At the HSE06 level, a substitutional silver impurity at the hafnium site (Ag_Hf) in glassy HfSiO₄ (mean over sites) (remark: this method failed its lab check; a learned potential made the glass) shows an effective on-site correlation energy U at charge -2 of 0.20 eV.

At the HSE06 level, a substitutional tellurium impurity at the silicon site (Te_Si) in glassy Si₂N₂O (mean over sites) (remark: this method failed its lab check in oxides; a learned potential made the glass; only 3 of 6 sites gave a value) shows an effective on-site correlation energy U at charge +1 of 0.19 eV and an effective on-site correlation energy U at charge 0 of 3.12 eV.

At the HSE06 level, holes trapped by the film itself in amorphous Hf2Si2O5N2 (mean over sites) (remark: this method failed its lab check in oxides; a learned potential made the glass) shows an effective on-site correlation energy U at charge +1 of -0.02 eV.